First-principles data

crystal	symmetry	theory	Be K-edge linear dichroism [Mb]	BSE core-exciton binding energy of the first Be K-edge peak [eV]
orthorhombic potassium tetrafluoroberyllate	Pnma, #62	BSE on r2SCAN	4.10	0.9
gamma-sodium tetrafluoroberyllate	Pnma, #62	BSE on r2SCAN	4.93	-0.5